Simulation summary

Calculations on a (100) film of HfTiV2O8 (about 10 Å thick (on the ordered crystal's own axes), with Se for the outermost O) with HISS yield a largest spin moment on one atom of 1.571 μB.

With GGA-PBEsol, we obtain for Ti3Co4Ni2Al3 (P4mm) (remark: doubtful) a largest spin moment on one atom of 0.143 μB.